Simulation summary

1. zinc-blende ZnSe (F-43m), Cd on Zn's site, with the pure elements as reservoirs: r²SCAN with HSE06 band edges (remark: not checked against measurements) formation energy with Fermi level in mid gap 0.31 eV, most stable charge with Fermi level in mid gap 0.00 e
2. Al4Sb3As (P-43m), interstitial Pd, an ordered alloy, with the pure elements as reservoirs: r²SCAN+rVV10 with HSE06 band edges (remark: a lower state may be missing; not checked against measurements) formation energy with Fermi level in mid gap 0.39 eV, most stable charge with Fermi level in mid gap 0.00 e
3. ordered Ga₀.₁₂₅Al₀.₈₇₅N (Cm), substitutional Re on the Al site (Re_{Al}), an ordered alloy, on the 4b site with 4 N neighbours at a mean 1.89 Å, with the pure elements as reservoirs: HSE06 hybrid DFT (remark: a hybrid suits this metal reservoir poorly; not checked against measurements) formation energy with Fermi level in mid gap 6.46 eV, most stable charge with Fermi level in mid gap 1 e, formation energy with Fermi level at valence band top (charge +4) 0.92 eV, formation energy with Fermi level at valence band top (charge +3) 0.96 eV, formation energy with Fermi level at valence band top (charge +2) 1.57 eV, formation energy with Fermi level at valence band top (charge +1) 3.84 eV
4. ordered In₀.₂₅Al₀.₇₅P (P-43m), substitutional Zr on the In site (Zr_{In}), an ordered alloy, with the pure elements as reservoirs: r²SCAN with HSE06 band edges (remark: not checked against measurements) formation energy with Fermi level in mid gap -0.18 eV, most stable charge with Fermi level in mid gap 1 e
5. ordered Ga₀.₅Al₀.₅Sb (P-4m2), substitutional Cd on the Al site (Cd_{Al}), an ordered alloy, with the pure elements as reservoirs: HSE06 hybrid DFT (remark: not checked against measurements) formation energy with Fermi level in mid gap 0.67 eV, most stable charge with Fermi level in mid gap -1 e, formation energy with Fermi level at valence band top (charge 0) 1.04 eV, formation energy with Fermi level at valence band top (charge -1) 1.22 eV
6. antimonselite (Sb₂Se₃), B in an interstitial position (Bᵢ), with the pure elements as reservoirs: rev-vdW-DF2 with HSE06 band edges (remark: a lower state may be missing; not checked against measurements) formation energy with Fermi level in mid gap 0.86 eV, most stable charge with Fermi level in mid gap 1 e
7. ferroelectric NbLiO₃ (R3c), substitutional vanadium on the Nb site, with the pure elements as reservoirs: HSE06 hybrid DFT (remark: a hybrid suits this metal reservoir poorly; not checked against measurements) formation energy with Fermi level in mid gap 1.75 eV, most stable charge with Fermi level in mid gap 0.00 e, formation energy with Fermi level at valence band top (charge +4) -3.68 eV, formation energy with Fermi level at valence band top (charge +3) -2.40 eV, formation energy with Fermi level at valence band top (charge +2) -1.10 eV, formation energy with Fermi level at valence band top (charge 0) 1.75 eV
8. zinc-blende GaSb, Pd in an interstitial position (Pdᵢ), with the pure elements as reservoirs: HSE06 hybrid DFT (remark: an unsure finite-size correction; a lower state may be missing; a hybrid suits this metal reservoir poorly; not checked against measurements) formation energy with Fermi level in mid gap 0.23 eV, most stable charge with Fermi level in mid gap 0.00 e, formation energy with Fermi level at valence band top (charge 0) 0.23 eV
9. ordered Mg₀.₅Zn₀.₅Se (P-4m2), substitutional Fe on the Zn site (Fe_{Zn}), an ordered alloy, with the pure elements as reservoirs: rev-vdW-DF2 with HSE06 band edges (remark: not checked against measurements) formation energy with Fermi level in mid gap 1.57 eV, most stable charge with Fermi level in mid gap 0.00 e
10. BiSbTe₃ (P2/m), Cu in an interstitial position (Cuᵢ), an ordered alloy, with the pure elements as reservoirs: rev-vdW-DF2 with HSE06 band edges (remark: an unsure finite-size correction; a lower state may be missing; not checked against measurements) formation energy with Fermi level in mid gap 0.56 eV, most stable charge with Fermi level in mid gap 1 e
11. GaAl3P4 (P-43m), In on Ga's site, an ordered alloy, with the pure elements as reservoirs: rev-vdW-DF2 with HSE06 band edges (remark: not checked against measurements) formation energy with Fermi level in mid gap 0.56 eV, most stable charge with Fermi level in mid gap 0.00 e
12. ordered Ga₀.₈₇₅Al₀.₁₂₅As (F-43m), substitutional Cl on the As site (Cl_{As}), an ordered alloy, on the 16e site with 4 Ga neighbours at a mean 2.46 Å, with the pure elements as reservoirs: r²SCAN with HSE06 band edges (remark: not checked against measurements) formation energy with Fermi level in mid gap 0.85 eV, most stable charge with Fermi level in mid gap 2 e